{"compound": "Ti4W", "space_group": "P21/m", "system": "(001) surface, 13.8 Å film", "method": "r²SCAN", "density of states within about 0.2 eV of the Fermi level [states/eV per atom]": 1.310}
{"compound": "(1 1 0) IrSiTa surface", "space_group": "No. 62", "system": "thickness t = 6.5 Å", "method": "v2-sregTM", "computed band gap [eV]": 0.00}
{"compound": "CoNiSi2V2", "space_group": "No. 115", "system": "neutral Co(Si), cell size N_atoms = 24", "method": "GGA-PBEsol", "density of states within about 0.4 eV of the Fermi level [states/eV per atom]": 0.423, "spin polarisation near the Fermi level [%]": -26.90}
{"compound": "Se4SnTi", "space_group": "No. 164", "system": "Ga(Sn), 1 out of 8", "method": "optB88-vdW", "remark": "doubtful: it includes the strain energy of another functional's geometry", "substitution energy [eV]": -0.01}
{"compound": "Ti2NiZn5", "space_group": "I4/mmm", "system": "(100) surface, 9.6 Å film", "method": "GGA-PBEsol", "net magnetic moment [μB/atom]": 0.14}
{"compound": "vanadium disilicide", "space_group": "No. 139", "system": "neutral v(Si), cell size N_atoms = 27", "method": "GGA-PBEsol", "density of states within about 0.4 eV of the Fermi level [states/eV per atom]": 0.572}
{"compound": "AuBa2IO2", "space_group": "No. 166", "system": "neutral I(Au), cell size N_atoms = 24", "method": "RS-DDH", "computed widest gap near the Fermi level [eV]": 4.237, "computed gap between filled and empty levels [eV]": 4.237}
{"compound": "Cu2ZnZr", "space_group": "No. 225", "method": "PET-MAD-S 1.6 (machine-learned potential)", "formation energy [eV/atom]": -0.25}
{"compound": "Ga2InTi5", "space_group": "No. 140", "system": "neutral In(Ti) (11-fold site), cell size N_atoms = 32", "method": "mTASK", "density of states within about 0.4 eV of the Fermi level [states/eV per atom]": 0.912}
{"compound": "Ir7Ru9", "space_group": "No. 156", "method": "r2SCAN+SOC", "density of states within about 0.4 eV of the Fermi level [states/eV per atom]": 0.895}
{"compound": "Al5GaNi4Pt2", "space_group": "No. 107", "system": "dopants on mutually distant sites", "method": "HISS", "density of states within about 0.4 eV of the Fermi level [states/eV per atom]": 0.283}
{"compound": "AgAlO8Se2", "space_group": "No. 12", "system": "S(Se), 1 out of 8", "method": "r²SCAN", "substitution energy [eV]": -3.22}
{"compound": "HgZnSTe", "space_group": "P63mc", "method": "r²SCAN", "lattice constant a [Å]": 4.268, "lattice constant c [Å]": 13.80}
{"compound": "Al3GaLa", "space_group": "No. 107", "method": "GGA-PBEsol", "remark": "without LO-TO splitting", "highest zone-center phonon frequency [cm-1]": 347}
{"compound": "Ga6NbTi", "space_group": "No. 123", "system": "neutral V(Nb), cell size N_atoms = 32", "method": "r²SCAN", "mean outward shift of the defect site's first shell of neighbours [Å]": -0.034, "largest shift of a host atom [Å]": 0.156}
{"compound": "Ga5ScZn", "space_group": "No. 123", "system": "neutral Ga(Zn), cell size N_atoms = 28", "method": "HSE06", "density of states within about 0.4 eV of the Fermi level [states/eV per atom]": 0.306}
{"compound": "RhCo3", "space_group": "Pm-3m", "system": "Cu substituting for Rh, 1 in 8", "method": "r²SCAN", "density of states within about 0.4 eV of the Fermi level [states/eV per atom]": 0.779, "spin polarisation near the Fermi level [%]": -63.71, "net spin moment of the cell [μB]": 54.01, "largest spin moment on one atom [μB]": 2.093}
{"compound": "(1 1 0) Mn2SiW surface", "space_group": "No. 225", "system": "thickness t = 8.1 Å", "method": "GGA-PBEsol", "surface energy [J/m2]": 3.02}
{"compound": "CrGaPt6", "space_group": "No. 123", "system": "neutral Cr(Ga), cell size N_atoms = 32", "method": "GGA-PBEsol", "density of states within about 0.4 eV of the Fermi level [states/eV per atom]": 0.972, "spin polarisation near the Fermi level [%]": 48.58, "net spin moment of the cell [μB]": 12.52, "largest spin moment on one atom [μB]": 2.679}
{"compound": "(0 1 0) Hg2MgTe3 surface", "space_group": "No. 9", "system": "thickness t = 20.6 Å", "method": "HISS", "computed smallest direct gap [eV]": 1.632}
{"compound": "(0001) D019 Co3Pt surface", "system": "thickness t = 4.1 Å", "method": "r²SCAN", "work function [eV]": 5.03}
{"compound": "HgLi2Se4Si", "space_group": "No. 121", "system": "neutral V(Se), cell size N_atoms = 32", "method": "TM", "computed widest gap near the Fermi level [eV]": 1.216, "computed gap between filled and empty levels [eV]": 1.216}
{"compound": "RuYZn2", "space_group": "No. 139", "system": "Ga(Zn), 1 out of 16", "method": "BLYP", "density of states within about 0.4 eV of the Fermi level [states/eV per atom]": 0.395}
{"compound": "CGaMnTi", "space_group": "No. 186", "method": "r²SCAN", "remark": "doubtful", "elastic constant C44 [GPa]": 119.4, "Poisson's ratio (Hill average)": 0.169, "longitudinal speed of sound in a polycrystal [km/s]": 6.149, "transverse speed of sound in a polycrystal [km/s]": 3.882, "elastic Debye temperature [K]": 549.6}
{"compound": "(0 0 1) AlLuPt surface", "space_group": "No. 62", "system": "thickness t = 11.5 Å", "method": "r2SCAN+SOC", "density of states within about 0.2 eV of the Fermi level [states/eV per atom]": 0.575}
{"compound": "CrMo2N4W", "space_group": "No. 156", "system": "Ti(Cr) (site 2 of 2), x_Ti = 16.7%", "method": "HSE06", "density of states within about 0.4 eV of the Fermi level [states/eV per atom]": 0.318}
{"compound": "Hf4S4SeTe3", "space_group": "P3m1", "method": "rev-vdW-DF2", "density of states within about 0.4 eV of the Fermi level [states/eV per atom]": 0.257}
{"compound": "Co3SnTa2", "space_group": "No. 194", "method": "GGA-PBEsol", "lowest optical phonon at the zone centre (negative if imaginary) [cm⁻¹]": 40.60}
{"compound": "FeNi3", "space_group": "No. 194", "system": "Al(Fe), 1 out of 6", "method": "PBEsol+DMFT", "largest lasting moment of a d shell in the paramagnet [μB]": 2.465, "largest instantaneous moment of a d shell [μB]": 2.716}
{"compound": "TiSn4S8Se2", "space_group": "C2/m", "system": "sheet, 2 layers", "method": "HSE06+D3(BJ)", "computed band gap [eV]": 1.00}
{"compound": "(1 0 1) InLaOSe2 surface", "space_group": "No. 129", "system": "thickness t = 7.8 Å", "method": "HSE06", "ionization energy [eV]": 4.72}
{"compound": "(0 1 0) Cd3Cl2O2 surface", "space_group": "No. 14", "system": "thickness t = 10.1 Å", "method": "GGA-PBEsol", "ionization energy [eV]": 6.21}